C6H6 adsorbed on the Rh (211) facet was studied in rev-vdW-DF2 (remark: this method missed its lab check), where its adsorption energy E_ads (negative = bound) equals -2.54 eV and its formation energy ΔE_f with respect to gaseous CH4 and H2 equals 3.82 eV.
The reaction [C5H7O2]* + MoCp2H2 → H* + [C5H7O2]MoH(C5H5)2 (MoCp2H2 = bis(cyclopentadienyl)dihydridomolybdenum) at a full inhibitor layer of acetylacetone (enol) (bound by Hacac + NH2* → C5H7O2* + NH3; 3.4 per nm²), less one molecule per cell, on amorphous Si3N4 with 4.3×10¹⁴ cm⁻² NH2 and 4.3×10¹⁴ cm⁻² NH (surface cell area 1.16 nm²) was studied in HSE06-D3(BJ)//r2SCAN+rVV10 (remark: not checked against measurements; its edge-sharing tetrahedra may be unusually reactive; one patch of a glass that a learned potential made; the slab has a lower form), where its reaction energy before product desorption, relative to the separated reactants equals 0.25 eV.
Within PBEsol on HSE06 geometries, a cobalt dopant on a hafnium site (CoHf) in baddeleyite-type HfO2 (charge -1, spin 2, about C1 symmetry, nucleus: Co with 5 O at 1.92 to 2.26 Å, part of the defect and with the most spin) is found to have a spin density integrated over the atom's Voronoi cell of 2.936 electrons.
F on C's site in C (space group Fd-3m) (net spin 1 μB at charge +2 and 0 μB at charge +1) was studied in HSE06 (remark: may be a broken-symmetry spin state), where its ε(+/2+) − E_v equals 0.20 eV and its E_c − ε(+/2+) equals 5.09 eV.
polar Pca2₁ Hf0.5Zr0.5O2 with anion-site N at 3.12% and charge-compensating O vacancies at 1.56% of the O sites (stress-free boundary conditions, one quasirandom Hf16Zr16O61N2 simulation cell, whole-cell polarization switching that swaps polar and spacer layers) was studied in r²SCAN (remark: the same calculation in r2SCAN+rVV10 missed its lab check; real films switch at far lower fields), where its forward intrinsic coercive field (maximum-slope estimate from the switching path) equals 12.8 MV/cm and its theoretical intrinsic coercivity from the steepest slope of the polarization-reversal path, backward equals 8.5 MV/cm.
Within r²SCAN, S guest atoms at the symmetric (10-11)[1-210] tilt boundary of hcp Ru (substitutional at Ru site, 1.52 solute atoms/nm²) is found to have a min. S-Ru interatomic distance, d_min of 2.41 Å, a sulfur solute charge by Bader partitioning of -0.61 e and a Δδ_n (normal expansion, relative to clean GB) of -0.03 Å.
Within rev-vdW-DF2//r2SCAN+rVV10, tetrakis(dimethylamido)zirconium adsorbed on a full inhibitor layer of butanethiol (bound by BuSH → C4H9* + S* + ½ H2; 2.7 per nm²) on clean W(110) (surface cell area 1.48 nm²) (remark: not checked against measurements) is found to have an adsorption energy for molecular (undissociated) adsorption, negative if favourable of -0.52 eV.
the reaction Mo(Cp)* → Mo(cyclo[CCHCHCHCH])* + H* on Mo/N-terminated β-Mo2N(001) was studied in r2SCAN+rVV10//rev-vdW-DF2 (remark: this method puts whole depositions too far uphill), where its ΔE_r (each adsorbed species calculated separately) equals 0.07 eV.